Computed values

At the harmonic transition-state theory on RPBE//rev-vdW-DF2 level, the reaction Rh(EtCp)(chd)* + O* → Rh(cyclo[CH2CHCHCHCHCH])(EtCp)* + OH* on Rh(111) (chd: 1,3-cyclohexadiene) (remark: an adsorbate's ring lies on the surface, and has nearly left its metal) shows a log₁₀(k_−1/s⁻¹), reverse step, per site with θ = 1 for each reacting adsorbate, T = 300 °C of -4.3.